Formula  System  Method  Remark  Result
O adatom on Mo(110) precovered with 8.9 Cl atoms per nm²  1.12 nm² cell  RPBE//rev-vdW-DF2  the same calculation in rev-vdW-DF2 missed its lab check on clean surfaces; the layer rearranges into a higher form than its reference, and a lower one may exist  formation energy referenced to gas-phase H2O and H2 -0.29 eV; weakening of adsorption relative to the clean surface (positive if weaker) 1.12 eV
the Cu vacancy on fcc Cu(331)  in a larger cell of 180 sites, ideal cut  RPBE  not checked against measurements  formation energy referenced to the bulk 0.28 eV
Co(CH3N(CH3)CH2CHN(CH3)CH3)Cl2 adsorbed on Si-terminated CoSi2(111)  -  optB88-vdW//rev-vdW-DF2  the same calculation in rev-vdW-DF2 missed its lab check; a bond is so stretched that an adsorbate may be little more than its pieces; some starts fell apart, so it may be short-lived  E_f [Co(s)/CH4(g)/NH3(g)/HCl(g)/H2(g) references] 2.75 eV
O interstitial near the amorphous HfO2/amorphous InGaZnO4 interface  1.4 Å into the amorphous InGaZnO4 from interface 1, bonded to 1 O at charge +2, bonded to 1 Ga + 3 Zn at charge -2, Fermi level at the VBM of amorphous InGaZnO4, against O2 molecules  DFT (r2SCAN)  one site in one model; the defect moves or rebonds away from this site; not checked against measurements  ΔEf, charge state 0 0.55 eV
an O vacancy near the interface of SiO2 on Si(001)  5.4 Å into the amorphous SiO2 from interface 2, at a site bonded to 2 Si, Fermi level at the VBM of Si, against O2 molecules  HISS  one site in one model; not checked against measurements  ΔEf, charge state 0 5.17 eV
atomic N adsorbed on Al-terminated Al3Ta(110)  -  rev-vdW-DF2  this method missed its lab check  formation energy referenced to gas-phase NH3 and H2 -0.01 eV
HCO adsorbed on Hf/N-terminated HfN(100)  -  rev-vdW-DF2  this method missed its lab check; the program warned about an electronic state  ΔE_form with CH4, H2O and H2 gases as the energy reference 0.91 eV
F on O's site in amorphous In-Ga-Zn oxide (In:Ga:Zn = 2:3:1)  at an O site originally bonded to Ga at 1.94 Å, Ga at 2.06 Å, In at 2.23 Å, In at 2.37 Å, Fermi level at the conduction band minimum, against ½F2 and ½O2  DFT (r2SCAN)  a learned potential made the glass; not checked against measurements; one site in one model  ΔEf (charge +1) -0.98 eV; ΔEf (charge -1) 0.91 eV
CH3CH(CH3)O_ads on tungsten (110)  -  r²SCAN+rVV10//rev-vdW-DF2  the same calculation in rev-vdW-DF2 missed its lab check  ΔE_form with CH4, H2O and H2 gases as the energy reference 0.32 eV
CH3CCH3 adsorbate on (021)-oriented C49 TiSi2 terminated by its Si plane (lattice constants a < c < b)  -  rev-vdW-DF2  this method missed its lab check  formation energy referenced to gas-phase CH4 and H2 2.11 eV
V_O defect in the interface region of a-SiO2 on a-InGaZnO4, interface model 2  4.4 Å into the amorphous InGaZnO4 from interface 2, at a site bonded to 1 Ga + 1 In + 1 Zn, Fermi level at the VBM of amorphous InGaZnO4, against O2 molecules  hybrid DFT (HSE06)  one site in one model; a nearby site is lower; a lower state of another sort isn't counted; not checked against measurements  ΔEf, charge state +1 1.09 eV
CCHCHCHC(C)O_ads on iridium (211)  -  optB88-vdW//rev-vdW-DF2  the same calculation in rev-vdW-DF2 missed its lab check  ΔE_form with CH4, H2O and H2 gases as the energy reference 6.10 eV
Ti(CH3CH(CH2)CH3)(N(CH3)2)2Cl adsorbed on Al-terminated γ-TiAl(110)  -  RPBE//rev-vdW-DF2  the same calculation in rev-vdW-DF2 missed its lab check  E_f [Ti(s)/CH4(g)/NH3(g)/HCl(g)/H2(g) references] 5.80 eV
Sc(Me-amd)2 adsorbed on Sc/Si-terminated ScSi(010) (axes c < a < b)  Me-amd: N,N'-dimethylacetamidinate  optB88-vdW//rev-vdW-DF2  the same calculation in rev-vdW-DF2 missed its lab check; the program warned about an electronic state  ΔE_form (ref. Sc(s), CH4(g), NH3(g), H2(g)) 2.63 eV
adsorbed SiH2CH2CHCH2 on Co/Si-terminated CoSi(100)  -  r²SCAN+rVV10//rev-vdW-DF2  the same calculation in rev-vdW-DF2 missed its lab check; the slab's lower magnetic state isn't used  ΔE_form with CH4, SiH4 and H2 gases as the energy reference 0.57 eV
interstitial oxygen in amorphous In2O3  at a site where it rests at charge 0 as a peroxide ion, with O bonded to In at 2.15 Å, In at 2.40 Å, and O bonded to In at 2.20 Å, In at 2.23 Å, In at 2.26 Å, Fermi level at the conduction band minimum, against ½O2  HSE06 (relaxed in HSE06)  a learned potential made the glass; not checked against measurements, and a related check on crystals missed; one site in one model  ΔEf (charge 0) 0.99 eV; ΔEf (charge -1) 1.08 eV; ΔEf (charge -2) 0.14 eV
H interstitial near the amorphous HfO2/amorphous SiO2 interface  3.8 Å into the amorphous HfO2 from interface 1, bonded to 1 O at charge +1, bonded to 3 Hf at charge -1, Fermi level at the VBM of amorphous HfO2, against H2 molecules  DFT (r2SCAN)  one site in one model; not checked against measurements  ΔEf, charge state +1 -2.74 eV; ΔEf, charge state 0 2.34 eV; ΔEf, charge state -1 3.49 eV
chlorine interstitial in low-density a-InGaZnO4 with a density of 5.24 g cm⁻³  at a site where it rests at charge -1 as a chloride ion, with Cl bonded to In at 2.43 Å, Fermi level at the conduction band minimum, against ½Cl2  hybrid DFT (HSE06)  a learned potential made the glass; not checked against measurements; one site in one model  ΔEf (charge -1) -0.89 eV
cyclo-CH(SiH2)CHCHCHCH_ads at the Ni/Si-terminated NiSi(111) surface  -  optB88-vdW//rev-vdW-DF2  the same calculation in rev-vdW-DF2 missed its lab check  ΔE_form with SiH4, CH4 and H2 gases as the energy reference 4.04 eV
SiI2OCH3 adsorbed on Si-terminated ZrSi2(021) (axes c < a < b)  -  rev-vdW-DF2  this method missed its lab check  formation energy, gas references CH4, H2O, SiH4, HI and H2 -2.75 eV
O interstitial in amorphous In-Ga-Zn-O (In:Ga:Zn = 1:3:2)  at a site where it rests at charge 0 as a peroxide ion, with O bonded to Ga at 1.87 Å, Zn at 2.13 Å, In at 2.46 Å, and O bonded to In at 2.18 Å, In at 2.26 Å, Fermi level at the conduction band minimum, against ½O2  hybrid DFT (HSE06)  a learned potential made the glass; not checked against measurements, and a related check on crystals missed; a single hole may be bound too weakly; one site in one model  ΔEf (charge -1) -0.06 eV
SiH2SiH2* on tetragonal MoSi2(110) (Mo/Si termination)  -  rev-vdW-DF2  this method missed its lab check  formation energy referenced to gas-phase SiH4 and H2 -1.89 eV
O-site N in amorphous In-Zn mixed oxide ([In]:[Zn] = 2:1)  mean over sites, Fermi level at the conduction band minimum, against ½N2 and ½O2  HSE06 (relaxed in HSE06)  a learned potential made the glass; not checked against measurements, and a related check on crystals missed  ΔEf (charge +1) 4.87 eV; ΔEf (charge 0) 4.73 eV; ΔEf (charge -1) 4.32 eV
adsorbed CHCCHCC on Al/Rh-terminated RhAl(110)  -  rev-vdW-DF2  this method missed its lab check  formation energy referenced to gas-phase CH4 and H2 7.48 eV
Ru(acac) adsorbed on Ru(10-11)  acac: acetylacetonate  optB88-vdW//rev-vdW-DF2  the same calculation in rev-vdW-DF2 missed its lab check; close to its periodic image, so may depend on the cell's size  ΔE_form (ref. Ru(s), CH4(g), H2O(g), H2(g)) 3.89 eV
O2 interstitial in amorphous Ga-Zn oxide with a cation ratio of Ga:Zn = 1:5  at a site beside a void where it rests at charge 0 as a triplet O2 molecule, with O bonded to Zn at 2.29 Å, and O bonded to Zn at 2.44 Å, Fermi level at the conduction band minimum, against O2 gas  HSE06 (relaxed in HSE06)  a learned potential made the glass; not checked against measurements, and a related check on crystals missed; without dispersion; one site in one model  ΔEf (charge -1) 0.43 eV
O2 interstitial in amorphous In-Zn oxide with a cation ratio of In:Zn = 1:5  at a site beside a void where it rests at charge 0 as a triplet O2 molecule, with O bonded to Zn at 2.27 Å, and O bonded to Zn at 2.34 Å, Zn at 2.50 Å, Fermi level at the conduction band minimum, against O2 gas  DFT (r2SCAN)  a learned potential made the glass; not checked against measurements, and a related check on crystals missed; without dispersion; one site in one model; in a larger cell the conduction band may take its electrons  ΔEf (charge -2) 0.07 eV
adsorbed Ti(NH)Br2 on N/Ti-terminated TiN(100)  -  RPBE//rev-vdW-DF2  the same calculation in rev-vdW-DF2 missed its lab check  ΔE_form (ref. Ti(s), HBr(g), NH3(g), H2(g)) -3.91 eV
an O vacancy near the interface of amorphous Al2O3 on amorphous InGaZnO4  4.3 Å into the amorphous Al2O3 from interface 1, at a site bonded to 4 Al, Fermi level at the VBM of amorphous InGaZnO4, against O2 molecules  HISS  one site in one model; includes a wider rearrangement of the stack; a lower structure may be missing; not checked against measurements  ΔEf, charge state +2 -2.07 eV
cyclo[CH2CH2CH2CH2CH2CH2CH2CH] adsorbed on Si-terminated PtSi(011) (axes b < a < c)  -  r²SCAN+rVV10//rev-vdW-DF2  the same calculation in rev-vdW-DF2 missed its lab check  formation energy referenced to gas-phase CH4 and H2 5.06 eV
F interstitial in amorphous In-Ga-Zn-O (In:Ga:Zn = 1:2:1)  at a site where it rests at charge -1 as a fluoride ion, with F bonded to Zn at 2.04 Å, Ga at 2.05 Å, Fermi level at the conduction band minimum, against ½F2  HSE06 (relaxed in HSE06)  a learned potential made the glass; not checked against measurements; one site in one model  ΔEf (charge -1) -3.30 eV
a-HfO2/a-InGaZn4O7 interface with a nearby oxygen vacancy  3.1 Å into the amorphous HfO2 from interface 2, at a site bonded to 3 Hf + 1 Zn, Fermi level at the VBM of amorphous InGaZn4O7, against O2 molecules  HISS  one site in one model; not checked against measurements  ΔEf, charge state +1 1.83 eV; ΔEf, charge state 0 6.07 eV